Computed values

r²SCAN+rVV10 gives Cr2Se6SnTl2 in C2/m a nearest-neighbour Cr–Se distance of 2.55 Å, a nearest-neighbour Sn–Se distance of 2.70 Å and a nearest-neighbour Tl–Se distance of 3.23 Å. r2SCAN predicts that Ge4Pt5Sr2 in Fmmm has a nearest-neighbour Pt–Ge distance of 2.52 Å and a nearest-neighbour Sr–Ge distance of 3.27 Å. r2SCAN gives Ba6Ge5N2 in Pmmn a nearest-neighbour Ge–N distance of 1.89 Å, a nearest-neighbour spacing d(Ge–Ge) of 2.59 Å, a nearest-neighbour Ba–N distance of 2.61 Å and a nearest-neighbour Ba–Ge distance of 3.22 Å. r2SCAN gives NbPt12Zn3 in P4/mmm a nearest-neighbour Pt–Zn distance of 2.72 Å, a nearest-neighbour spacing d(Pt–Pt) of 2.75 Å and a nearest-neighbour Nb–Pt distance of 2.77 Å. r²SCAN+rVV10 gives I12La6NaOs in R-3 a nearest-neighbour La–Os distance of 2.87 Å, a nearest-neighbour Na–I distance of 3.19 Å and a nearest-neighbour La–I distance of 3.22 Å. r2SCAN gives Ba6Au5 in Immm a nearest-neighbour Ba–Au distance of 3.42 Å. r2SCAN gives Ga3Ru3Sc2 in Pmmm a nearest-neighbour Ru–Ga distance of 2.62 Å, a nearest-neighbour Sc–Ru distance of 2.66 Å and a nearest-neighbour Sc–Ga distance of 2.76 Å. r²SCAN+rVV10 gives Ba2CuSb3 in Fmmm a nearest-neighbour Cu–Sb distance of 2.50 Å and a nearest-neighbour Ba–Sb distance of 3.52 Å. r2SCAN gives F6K3Pu in P2_1/c a nearest-neighbour Pu–F distance of 2.27 Å and a nearest-neighbour K–F distance of 2.57 Å. r2SCAN predicts that Ti8CoCu3 in P4/mmm has a nearest-neighbour Ti–Co distance of 2.58 Å and a nearest-neighbour Ti–Cu distance of 2.69 Å. r²SCAN+rVV10 gives CrHg2Se6Ta2 in C2/m a nearest-neighbour Cr–Se distance of 2.53 Å, a nearest-neighbour Ta–Se distance of 2.58 Å and a nearest-neighbour spacing d(Hg–Hg) of 3.38 Å. r2SCAN predicts that HNaSe2 in P1 has a nearest-neighbour H–Se distance of 1.49 Å, a nearest-neighbour spacing d(Se–Se) of 2.38 Å and a nearest-neighbour Na–Se distance of 2.88 Å. r2SCAN predicts that Ag6BaSn2 in P4/mmm has a nearest-neighbour Ag–Sn distance of 2.81 Å, a nearest-neighbour spacing d(Ag–Ag) of 2.86 Å and a nearest-neighbour Ba–Sn distance of 3.70 Å. r2SCAN gives EuGeMn2N in Cmcm a nearest-neighbour Mn–N distance of 1.88 Å, a nearest-neighbour Mn–Ge distance of 2.53 Å and a nearest-neighbour Eu–N distance of 2.68 Å. r2SCAN gives CuSiTa2 in Amm2 a nearest-neighbour Cu–Si distance of 2.26 Å and a nearest-neighbour Ta–Cu distance of 2.61 Å. r²SCAN+rVV10 predicts that Ba3LaY2Te6 in C2/m has a nearest-neighbour Y–Te distance of 3.13 Å, a nearest-neighbour La–Te distance of 3.23 Å and a nearest-neighbour Ba–Te distance of 3.38 Å. r2SCAN gives CdCrS4Sn in Imma a nearest-neighbour Cr–S distance of 2.39 Å, a nearest-neighbour Cd–S distance of 2.53 Å and a nearest-neighbour Sn–S distance of 2.64 Å. r2SCAN gives ScZrIn in P63/mmc a nearest-neighbour Sc–In distance of 2.90 Å and a nearest-neighbour spacing d(Zr–Zr) of 3.11 Å. r2SCAN predicts that Mn2Na3Se6Zr in C2/m has a nearest-neighbour Mn–Se distance of 2.63 Å, a nearest-neighbour Zr–Se distance of 2.68 Å and a nearest-neighbour Na–Se distance of 2.96 Å. r2SCAN predicts that CrHfO6Pt in P4_2nm has a nearest-neighbour Cr–O distance of 1.91 Å, a nearest-neighbour Pt–O distance of 1.99 Å and a nearest-neighbour Hf–O distance of 2.05 Å. r²SCAN+rVV10 predicts that AsAuLa2 in Cmcm has a nearest-neighbour La–As distance of 2.98 Å and a nearest-neighbour spacing d(Au–Au) of 3.02 Å. r2SCAN predicts that Au4Ba2In3Zn in P-4m2 has a nearest-neighbour Au–In distance of 2.75 Å, a nearest-neighbour Au–Zn distance of 2.75 Å and a nearest-neighbour Ba–Zn distance of 3.61 Å. r2SCAN predicts that Au8CaSb3 in P1 has a nearest-neighbour spacing d(Au–Au) of 2.79 Å, a nearest-neighbour Au–Sb distance of 2.80 Å and a nearest-neighbour Ca–Au distance of 3.07 Å. r²SCAN+rVV10 gives NdPdScTe3 in P2_1/m a nearest-neighbour Pd–Te distance of 2.68 Å, a nearest-neighbour Sc–Te distance of 2.81 Å and a nearest-neighbour Nd–Te distance of 3.13 Å.